Calculated properties

| Crystal | System | Method | Remark | Lowest-energy charge state over the entire Si0.75Ge0.25 bandgap [e] |
|---|---|---|---|---|
| a Si vacancy near the interface of SiO2 on Si0.75Ge0.25(001) strained to Si | 3.3 Å into the Si0.75Ge0.25 from interface 2, at a site bonded to 1 Ge + 3 Si | TASK | one site in one model; shallow levels aren't counted; the defect moves or rebonds away from this site | -1 |
| a Si dangling bond (backed by one Ge, one O and one Si) with Al in place of the Si near the interface of HfO2/SiO2 on Si0.75Ge0.25(001) strained to Si | 0.6 Å into the Si0.75Ge0.25 from interface 1, the upper (001) face of Si0.75Ge0.25 against SiO2 | HSE06 | one site in one model; shallow levels aren't counted | 0.00 |